crystal, symmetry, case, theory, remark, result, expt.
Zr5Ge2Sb, "I4/mcm, tetragonal", antimony-121 Mössbauer spectra, r2SCAN, -, isomer shift against InSb (Sb) 2.38 mm/s; quadrupole coupling (Sb) -2.73 mm/s; field gradient Vzz (Sb) 6.22 ×10²¹ V/m²; field gradient's asymmetry (Sb) 0.00, -
Co4CuAl12, "C2/m, monoclinic", -, r2SCAN, -, volume 13.8 Å³/atom, -
Cs3Ge2BO7, "C2/c, monoclinic", -, r2SCAN shifted to the HSE06 gap, -, onset of direct absorption at 1 per μm 5.95 eV; calculated onset above band gap 0.38 eV; onset of direct absorption at 10 per μm 6.87 eV; direct absorption at 589 nm 0.00 per μm; efficiency of an ideal solar cell 0.5 μm thick by direct absorption 0.0 %, -
Hf2RhCu, P4/mmm, -, r2SCAN, -, "electrons per atom (filled shells, Hf 5d) 3.0; band centre from the Fermi level (filled shells, Hf 5d) -2.69 eV; electrons per atom (filled shells, Rh 4d) 8.3; band centre from the Fermi level (filled shells, Rh 4d) -3.35 eV; electrons per atom (filled shells, Cu 3d) 9.6; band centre from the Fermi level (filled shells, Cu 3d) -3.53 eV", -
Ba3Al5, "P6_3/mmc, hexagonal", -, r2SCAN, "metallic, and in good metals electrons carry most of the heat", electronic thermal conductivity by Wiedemann Franz at 300 K 5.5 W/(m K); bulk over shear modulus 1.71; longitudinal sound speed 4.07 km/s; transverse sound speed 2.33 km/s; mean sound speed 2.59 km/s; Debye temperature 250 K; minimum lattice thermal conductivity 0.51 W/(m K), -
Cs3Ho2ScTe6, C2/m, -, r2SCAN+rVV10 shifted to the HSE06 gap, 4f levels left out, calculated onset above band gap 0.82 eV; onset of direct absorption at 10 per μm 2.72 eV; direct absorption at 589 nm 0.00 per μm; efficiency of an ideal solar cell 0.5 μm thick by direct absorption 7.5 %, -
Pu2Cl5, "C2/c, monoclinic", -, HSE06, -, calculated least direct gap 0.45 eV, -
K2VO(P2O7), P4bm, -, HSE06, -, calculated band gap 4.33 eV, -
ZnZr8N4, I4/m, -, r2SCAN, -, mean Bader basin volume (Zn) 25.1 Å³; mean Bader basin volume (Zr) 17.1 Å³; mean Bader basin volume (N) 12.1 Å³, -
NaTaCl6, P21/c, -, r2SCAN+rVV10, -, elastic constant (C44) 10.9 GPa; elastic constant (C55) 5.9 GPa; elastic constant (C66) 7.5 GPa; elastic constant (C15) 2.0 GPa; elastic constant (C25) -0.5 GPa; elastic constant (C35) -0.4 GPa, -
HfNiPd, "I4mm, tetragonal", -, r2SCAN, -, energy of formation -0.57 eV/atom, -
Y4GePS2, "P2/m, monoclinic", -, r2SCAN, -, mean Bader basin volume (Y) 15.5 Å³; mean Bader basin volume (Ge) 32.6 Å³; mean Bader basin volume (P) 30.7 Å³; mean Bader basin volume (S) 28.8 Å³, -
Sr2Mg3Pt2, "C2/m, monoclinic", -, r2SCAN, -, energy of formation -0.68 eV/atom, -
Ba3MgTiWO9, "P6_3mc, hexagonal", -, r2SCAN, -, gap slope with pressure -4.0 meV/GPa; calculated gap slope with log volume 0.48 eV; calculated least direct gap slope with log volume 0.48 eV; hydrostatic bulk modulus 120 GPa, -
ZrCuAu2Zn2, "P-3m1, trigonal", -, r2SCAN, -, quadrupole coupling size (Cu) 4.95 MHz; highest NQR line (Cu) 2.47 MHz; field gradient Vzz (Zn) 4.83 ×10²¹ V/m²; field gradient's asymmetry (Zn) 0.00; quadrupole coupling size (Zn) 14.2 MHz; highest NQR line (Zn) 4.27 MHz, -
SnNbSe2, P63/mmc, -, r2SCAN, -, energy of formation -0.76 eV/atom, -
Bi2CrO6, "Aea2, orthorhombic", -, r2SCAN, -, hole mass (along c) 3.0 m_e; hole mass (along b) 3.5 m_e; hole mass (along a) 6.3 m_e, -
HfZrTiPd4As4, "Pm, monoclinic", -, r2SCAN, -, volume 17.6 Å³/atom, -
Pd3Au, I4/mmm, -, r2SCAN, -, net moment 0.20 μB/atom, -
RbVWO6, "P312, trigonal", -, r2SCAN, -, cohesive energy with spin-orbit coupling 5.69 eV/atom, -
barium neodymium niobate (Ba2NdNbO6), "Fm-3m, cubic", -, r2SCAN, -, shear modulus 64.3 GPa; Young's modulus 167 GPa; Poisson ratio 0.30; density 6.28 g/cm³; hydrostatic bulk modulus 141 GPa; universal anisotropy index 1.1, density 6.534 g/cm³
lutetium pyrogermanate (Lu2Ge2O7), "C2/m, monoclinic", -, r2SCAN + SOC, -, valence spin splitting 0.00 meV; valence spin splitting coefficient α 0.00 eV Å; conduction spin splitting 0.00 meV; conduction spin splitting coefficient α 0.00 eV Å, -
ScPtAs, "P-62m, hexagonal", -, r2SCAN, -, absorption of a small sphere in water (400 to 700 nm) 12 μm²/μm³; absorption of a small sphere in water (700 to 1350 nm) 3.8 μm²/μm³, -
Ce2MgCu2, "P4/mbm, tetragonal", -, r2SCAN, -, volume 23.4 Å³/atom, -
MgHfPt2, "Fm-3m, cubic", -, r2SCAN, -, unscreened plasma energy of free electrons 7.08 eV; lowest plasmon 12.39 eV; plasmonic quality −ε1/ε2 at 633 nm 1.9; sunlight absorbed by an opaque piece 29 %; daylight through a 10 nm film 61 %; mean interband ε2 from 800 to 2500 nm 26, -
Rb2CdCl2F2, "I4/mmm, tetragonal", -, HSE06, -, calculated least direct gap 5.62 eV; calculated band gap with spin-orbit coupling 5.39 eV, -
layered perovskite distrontium iridium tetroxide, -, -, r2SCAN, -, states at the Fermi level per eV per atom of its element (Sr 4d) 0.039; states at the Fermi level per eV per atom of its element (Ir 5d) 1.43; states at the Fermi level per eV per atom of its element (O 2p) 0.19, -
TlAcTa2O7, "P4/mmm, tetragonal", -, r2SCAN, -, calculated band gap 2.87 eV, -
Na2AgRhF8, "Cmmm, orthorhombic", -, r2SCAN, -, energy above hull 19 meV/atom; cohesive energy 3.55 eV/atom; density 4.03 g/cm³, -
YIrGa6, "P4/mmm, tetragonal", -, r2SCAN, -, mean Bader charge (Y) 1.67 e; mean Bader charge (Ir) -1.42 e; mean Bader charge (Ga) -0.04 e, -
TlCuFeBr5, C2/c, -, r2SCAN+U+rVV10, -, "electrons per atom (filled shells, Tl 6s) 2.0; band centre from the valence band top (filled shells, Tl 6s) -3.67 eV; electrons per atom (filled shells, Tl 6p) 0.8; electrons per atom (filled shells, Cu 3d) 9.5; band centre from the valence band top (filled shells, Cu 3d) -2.11 eV; electrons per atom (filled shells, Fe 3d) 6.2", -
SrCu2F11, "I4/mcm, tetragonal", -, r2SCAN, -, largest spin moment within a sphere 0.31 μB; mean spin splitting in the top 1 eV of filled states 0.012 eV; mean spin splitting in the bottom 1 eV of empty states 0.038 eV; best other order less best altermagnet 0.0 meV per magnetic atom, -